First-principles data

Formula	System	Functional	Remark	Result
noncrystalline SiO2 with a surface Si-CH3 concentration of 4.1 per nm²	reaction Ru(tmm)(CO)3 → RuC7H6O3(CH3)* (in which the surface's Si-C bond parts, with what it took from the surface in brackets; Ru(tmm)(CO)3 = tricarbonyl(trimethylenemethane)ruthenium), 1.45 nm² cell, gas at 10 Pa	transition-state theory on HSE06-D3(BJ)//r²SCAN+rVV10	r2SCAN+rVV10 missed its lab check on sticking probabilities; may include the release of crowding strain; one patch of a glass that a learned potential made; the saddle may be that of another motion; the slab may have a lower form; with estimated vibrations	log₁₀ of the net reaction rate per surface site (s⁻¹) at 150 °C, side reactions ignored -34.5; log₁₀ of the net reaction rate per surface site (s⁻¹) at 250 °C, side reactions ignored -27.6; log₁₀ of the net reaction rate per surface site (s⁻¹) at 350 °C, side reactions ignored -22.8; log₁₀ of the net reaction rate per surface site (s⁻¹) at 450 °C, side reactions ignored -19.4
amorphous Si3N4 with surface densities of 4.3 NH2 and 4.3 NH per nm²	reaction N-H* + HfCl4 → N-HfCl3* + HCl at a full inhibitor layer of benzenethiol (bound by PhSH + NH2* → C6H5S* + NH3; 3.4 per nm²), less one molecule per cell,, 1.16 nm² cell, gas at 10 Pa	transition-state theory on r²SCAN+rVV10	not checked against measurements; its edge-sharing tetrahedra may be unusually reactive; one patch of a glass that a learned potential made; the slab has a lower form; with estimated vibrations	log₁₀ of the net reaction rate per surface site (s⁻¹) at 150 °C, side reactions ignored -5.0; log₁₀ of the net reaction rate per surface site (s⁻¹) at 250 °C, side reactions ignored -3.1; log₁₀ of the net reaction rate per surface site (s⁻¹) at 350 °C, side reactions ignored -2.9